formula	space group	method	result
euclase (AlBeHO5Si)	-	r²SCAN	EFG tensor eigenvalue V_zz for Be -0.174 ×10²¹ V/m²; η_Q(Be) 0.20; Be NQCC (absolute value) 0.223 MHz; Be NQR frequency ν_NQR (highest line) 0.112 MHz; EFG tensor eigenvalue V_zz for Al 1.24 ×10²¹ V/m²; η_Q(Al) 0.62
In3CrF6	P4/mnc	r2SCAN+U	EFG tensor eigenvalue V_zz for Cr 0.015 ×10²¹ V/m²; η_Q(Cr) 0.00; Cr NQCC (absolute value) 0.055 MHz; Cr NQR frequency ν_NQR (highest line) 0.028 MHz
TaF5	Cc	r2SCAN+rVV10	EFG tensor eigenvalue V_zz for Ta 53.6 ×10²¹ V/m²; η_Q(Ta) 0.05; Ta NQCC (absolute value) 4107 MHz; Ta NQR frequency ν_NQR (highest line) 880 MHz
tetragonal AgLaOTe	P4/nmm	r²SCAN	EFG tensor eigenvalue V_zz for Ag -1.88 ×10²¹ V/m²; η_Q(Ag) 0.00; EFG tensor eigenvalue V_zz for La 12.4 ×10²¹ V/m²; η_Q(La) 0.00; La NQCC (absolute value) 61.9 MHz; La NQR frequency ν_NQR (highest line) 13.3 MHz
orthorhombic AgBr5CuTl2	Cmc2_1	r2SCAN+U+rVV10	EFG tensor eigenvalue V_zz for Ag -1.41 ×10²¹ V/m²; η_Q(Ag) 0.63; EFG tensor eigenvalue V_zz for Cu -4.81 ×10²¹ V/m²; η_Q(Cu) 0.30; Cu NQCC (absolute value) 25.6 MHz; Cu NQR frequency ν_NQR (highest line) 13.0 MHz
orthorhombic IrNi2Sr2	Immm	r²SCAN	EFG tensor eigenvalue V_zz for Sr -6.49 ×10²¹ V/m²; η_Q(Sr) 0.14; Sr NQCC (absolute value) 47.8 MHz; Sr NQR frequency ν_NQR (highest line) 7.96 MHz; EFG tensor eigenvalue V_zz for Ni 3.62 ×10²¹ V/m²; η_Q(Ni) 0.33
trigonal AgH6KPt	P312	r²SCAN	EFG tensor eigenvalue V_zz for K -1.06 ×10²¹ V/m²; η_Q(K) 0.00; K NQCC (absolute value) 1.55 MHz; K NQR frequency ν_NQR (highest line) 0.776 MHz; EFG tensor eigenvalue V_zz for Ag 16.2 ×10²¹ V/m²; η_Q(Ag) 0.00
orthorhombic F4H2Ra	Fddd	r²SCAN	EFG tensor eigenvalue V_zz for Ra 4.18 ×10²¹ V/m²; η_Q(Ra) 0.54; EFG tensor eigenvalue V_zz for H 0.85 ×10²¹ V/m²; η_Q(H) 0.03; H NQCC (absolute value) 0.059 MHz; H NQR frequency ν_NQR (highest line) 0.045 MHz
orthorhombic AuBaGe2SiSr	Fmmm	r²SCAN	EFG tensor eigenvalue V_zz for Si -2.24 ×10²¹ V/m²; η_Q(Si) 0.90
rhombohedral GaSe2Y	R-3m	r2SCAN+rVV10	EFG tensor eigenvalue V_zz for Y 0.33 ×10²¹ V/m²; η_Q(Y) 0.00; EFG tensor eigenvalue V_zz for Ga -0.38 ×10²¹ V/m²; η_Q(Ga) 0.00; Ga NQCC (absolute value) 1.59 MHz; Ga NQR frequency ν_NQR (highest line) 0.796 MHz
MoFe3	P4/mmm	r²SCAN	EFG tensor eigenvalue V_zz for Mo 2.66 ×10²¹ V/m²; η_Q(Mo) 0.00; Mo NQCC (absolute value) 1.42 MHz; Mo NQR frequency ν_NQR (highest line) 0.425 MHz
hexagonal BiHfPZr	P6_3mc	r²SCAN	EFG tensor eigenvalue V_zz for P 0.16 ×10²¹ V/m²; η_Q(P) 0.00
tetragonal FeMn4V3	P4/mmm	r²SCAN	EFG tensor eigenvalue V_zz for Fe -0.19 ×10²¹ V/m²; η_Q(Fe) 0.00
Ti2Nb6Ru	C2/m	r²SCAN	EFG tensor eigenvalue V_zz for Ti 0.97 ×10²¹ V/m²; η_Q(Ti) 0.67; Ti NQCC (absolute value) 5.82 MHz; Ti NQR frequency ν_NQR (highest line) 1.19 MHz; EFG tensor eigenvalue V_zz for Ru 5.93 ×10²¹ V/m²; η_Q(Ru) 0.73
PdSnTe3	P21/m	r2SCAN+rVV10	EFG tensor eigenvalue V_zz for Pd 1.88 ×10²¹ V/m²; η_Q(Pd) 0.33; Pd NQCC (absolute value) 30.1 MHz; Pd NQR frequency ν_NQR (highest line) 8.84 MHz; EFG tensor eigenvalue V_zz for Sn 3.56 ×10²¹ V/m²; η_Q(Sn) 0.60
trigonal Cl8Cs3LiMg2	P-3m1	r2SCAN+rVV10	EFG tensor eigenvalue V_zz for Li -0.02 ×10²¹ V/m²; η_Q(Li) 0.00; Li NQCC (absolute value) 0.020 MHz; Li NQR frequency ν_NQR (highest line) 0.010 MHz; EFG tensor eigenvalue V_zz for Mg -1.12 ×10²¹ V/m²; η_Q(Mg) 0.00
SrCu2SiSe4	I222	r²SCAN	EFG tensor eigenvalue V_zz for Sr 1.94 ×10²¹ V/m²; η_Q(Sr) 0.78; Sr NQCC (absolute value) 14.3 MHz; Sr NQR frequency ν_NQR (highest line) 2.26 MHz; EFG tensor eigenvalue V_zz for Cu -7.57 ×10²¹ V/m²; η_Q(Cu) 0.21
monoclinic CaMg2Sr6	C2/m	r²SCAN	EFG tensor eigenvalue V_zz for Ca 1.18 ×10²¹ V/m²; η_Q(Ca) 0.19; Ca NQCC (absolute value) 1.17 MHz; Ca NQR frequency ν_NQR (highest line) 0.249 MHz; EFG tensor eigenvalue V_zz for Mg 0.33 ×10²¹ V/m²; η_Q(Mg) 0.29
orthorhombic CuFrS	Cmcm	r2SCAN+rVV10	EFG tensor eigenvalue V_zz for Fr 11.0 ×10²¹ V/m²; η_Q(Fr) 0.56; EFG tensor eigenvalue V_zz for Cu -9.91 ×10²¹ V/m²; η_Q(Cu) 0.06; Cu NQCC (absolute value) 52.7 MHz; Cu NQR frequency ν_NQR (highest line) 26.4 MHz
tetragonal CoSn4	I4_1/acd	r²SCAN	EFG tensor eigenvalue V_zz for Co 1.33 ×10²¹ V/m²; η_Q(Co) 0.56; Co NQCC (absolute value) 13.5 MHz; Co NQR frequency ν_NQR (highest line) 2.80 MHz; EFG tensor eigenvalue V_zz for Sn 13.5 ×10²¹ V/m²; η_Q(Sn) 0.65
triclinic Cl9TeW	P-1	r2SCAN+U+rVV10	EFG tensor eigenvalue V_zz for W 22.1 ×10²¹ V/m²; η_Q(W) 0.95; EFG tensor eigenvalue V_zz for Te -27.5 ×10²¹ V/m²; η_Q(Te) 0.05
orthorhombic B2Fe5Zn2	Cmce	r²SCAN	EFG tensor eigenvalue V_zz for Zn 4.22 ×10²¹ V/m²; η_Q(Zn) 0.72; Zn NQCC (absolute value) 12.4 MHz; Zn NQR frequency ν_NQR (highest line) 3.45 MHz; EFG tensor eigenvalue V_zz for B -0.07 ×10²¹ V/m²; η_Q(B) 0.06
Sc6WTe2	P-62m	r²SCAN	EFG tensor eigenvalue V_zz for W 17.7 ×10²¹ V/m²; η_Q(W) 0.00; EFG tensor eigenvalue V_zz for Te -2.51 ×10²¹ V/m²; η_Q(Te) 0.00
FrCuUS3	Cmcm	r2SCAN+rVV10	EFG tensor eigenvalue V_zz for Fr 17.7 ×10²¹ V/m²; η_Q(Fr) 0.78; EFG tensor eigenvalue V_zz for Cu -0.90 ×10²¹ V/m²; η_Q(Cu) 0.58; Cu NQCC (absolute value) 4.81 MHz; Cu NQR frequency ν_NQR (highest line) 2.53 MHz